formula & system & theory & remark & result \\
\hline
adsorbate-free Ru(0001) & Si atom (in ClSi; bonded to Cl, and to 3 Ru of the surface) of reacted SiCl2 (split into ClSi (on Ru) and Cl (on Ru)), adsorbed at an areal density of 0.99/nm² & r2SCAN on r2SCAN+rVV10 geometries & other products may be lower & ground-state Bader charge of Si 1.22 e; Bader atomic charge q(Si) in the core-hole final state, hole charge counted 0.35 e; Bader electrons gained by the adsorbate upon core-hole creation (overestimates the charge transfer) 1.65 \\
non-crystalline SiO2 carrying 4.1 Si-CH3 terminations per nm² of surface & surface Si atom (bonded to 3 O, and to F of the adsorbate; 1.6 Å below the adsorbate-free surface's top heavy atom) beside reacted NF3 (split into CH3F2N (with CH3 from the slab, with no bond to the surface) and F (on Si)), adsorbed at an areal density of 0.69/nm² & r2SCAN on r2SCAN+rVV10 geometries & one small patch, and a learned potential made the glass; other products may be lower & ground-state Bader charge of Si 3.22 e; Bader atomic charge q(Si) in the core-hole final state, hole charge counted 3.49 e \\